{"formula": "Nb6Cr5Ni", "sg": "Immm, #71", "case": "uniaxial strain ε = -2.4% along [001]", "xc": "r2SCAN+SOC", "density of states within about 0.4 eV of the Fermi level [states/eV per atom]": 0.901}
{"formula": "ordered TiSbTe0.5Se0.5", "sg": "Imm2, #44", "xc": "PET-OMat-S (machine-learned potential)", "lowest optical phonon at the zone centre (negative if imaginary) [cm⁻¹]": 50.65}
{"formula": "Os3O6Br5Cl", "sg": "Fmm2", "case": "-1% uniaxial strain along [100]", "xc": "r2SCAN+D3(BJ)", "lattice constant a [Å]": 5.194, "lattice constant b [Å]": 15.83, "lattice constant c [Å]": 14.88, "density [g/cm³]": 5.981, "mean distance to the nearest neighbour [Å]": 2.099, "shortest distance from O to its first shell of neighbours [Å]": 1.850}
{"formula": "Ta5WCo4", "sg": "P4/mmm", "case": "at 3 GPa", "xc": "optPBE-vdW", "density of states within about 0.2 eV of the Fermi level [states/eV per atom]": 1.067}
{"formula": "TeAs2", "sg": "P-3m1, #164", "xc": "rev-vdW-DF2", "volume [Å³ per atom]": 25.0}
{"formula": "ordered In0.6Al0.3Ga0.1P", "sg": "Pm, #6", "case": "-3% equibiaxial strain in (100)", "xc": "HSE", "longest distance from Ga to its first shell of neighbours [Å]": 2.451, "strain normal to the (100) plane [%]": 1.882}
{"formula": "Cr2CdC", "sg": "R3m, #160", "xc": "rMS-RPBEl", "remark": "doubtful", "energy of formation [eV per atom]": 0.15}
{"formula": "Rh8Cu", "sg": "I4/mmm, #139", "case": "at 8 gigapascals", "xc": "GGA-PBEsol", "density of states within about 0.2 eV of the Fermi level [states/eV per atom]": 1.598}
{"formula": "NaAg3ZrSe2S2", "sg": "Cmm2, #35", "xc": "GGA-PBEsol", "energy of formation [eV per atom]": -0.73}
{"formula": "Ca2HfTiO6", "sg": "I4/m", "case": "+1.6% uniaxial strain along [100]", "xc": "r²SCAN", "energy relative to the unstrained cell [meV/atom]": 2.001, "uniaxial stress, positive in tension [GPa]": 3.547}
{"formula": "Mg2Al2Se5", "sg": "P-3m1, #164", "case": "shear strain of +3% between the [1-100] and [0001] directions", "xc": "PET-OMat-S+D3(BJ) (machine-learned potential)", "energy relative to the unstrained cell [meV/atom]": 0.540, "shear stress [GPa]": 0.172}
{"formula": "CsUO3Br", "sg": "P21/m, #11", "xc": "LDA+SOC", "volume [Å³ per atom]": 22.0}
{"formula": "Mn3Fe2Ni", "sg": "P3m1", "xc": "GGA-PBEsol", "remark": "without LO-TO splitting", "top optical phonon [cm⁻¹]": 292}
{"formula": "Hf2Se3", "sg": "C2/m, #12", "xc": "GGA-PBEsol", "remark": "without LO-TO splitting", "top optical phonon [cm⁻¹]": 245}
{"formula": "Sc2GaSb", "sg": "Cmcm", "xc": "GGA-PBEsol", "remark": "without LO-TO splitting", "top optical phonon [cm⁻¹]": 249}
{"formula": "Mo3Au5", "sg": "Cmmm, #65", "case": "at 6 gigapascals", "xc": "r2SCAN+rVV10", "density of states within about 0.2 eV of the Fermi level [states/eV per atom]": 1.139}
{"formula": "ordered Cd0.2Hg0.8Se0.6Te0.4", "sg": "Cm, #8", "xc": "r2SCAN+rVV10", "energy of formation [eV per atom]": -0.27}
{"formula": "LuZrFeGe2", "sg": "C2/m, #12", "xc": "r2SCAN+rVV10", "density of states within about 0.2 eV of the Fermi level [states/eV per atom]": 0.606}
{"formula": "BaMnWO6", "sg": "P312, #149", "xc": "vdW-DF-C09", "remark": "doubtful: it includes the strain energy of another functional's geometry", "energy of formation [eV per atom]": -2.55}
{"formula": "Li2PbCrO4", "sg": "I-42m, #121", "xc": "AM05+U", "mean electron mass [electron masses]": 1.43}
{"formula": "AsInS2", "sg": "R3m", "xc": "LAK", "theoretical band gap [eV]": 1.32}
{"formula": "AgSnBi", "sg": "P4/nmm, #129", "xc": "r²SCAN", "theoretical band gap [eV]": 0.00}
{"formula": "LuScH4F2", "sg": "I4/mmm", "xc": "HSE12s", "theoretical band gap [eV]": 4.00}
{"formula": "Zr3Cu4SiGe", "sg": "P-6, #174", "xc": "r²SCAN", "density of states within about 0.2 eV of the Fermi level [states/eV per atom]": 0.348}